We ran transition-state theory on rev-vdW-DF2//r2SCAN+rVV10 (no better than guessing on published processes) on the initial uptake of pentakis(dimethylamido)tantalum with no inhibitor on bare Co(0001) surface relative to amorphous SiO₂ with 4.1 OH nm⁻² (p_precursor = 10 Pa) (remark: this method missed its lab check on sticking probabilities; first steps on ideal surfaces, not a film's selectivity; one patch of a glass that a learned potential made; the slab has a lower form; this approach missed its lab check on selectivity; uptake on Co(0001) may be too high) and found that its log10 of the relative uptake rate on Co(0001) versus SiO₂ at 150 °C is 0.0, its log10 of the relative uptake rate on Co(0001) versus SiO₂ at 250 °C is 0.0 and its log10 of the relative uptake rate on Co(0001) versus SiO₂ at 350 °C is -0.1.